Calculated properties

Formula  Space group  Method  Calculated least direct gap [eV]  Calculated band gap with spin-orbit coupling [eV]
SiSe  Cmc2₁  hybrid DFT (HSE06)  1.55  1.44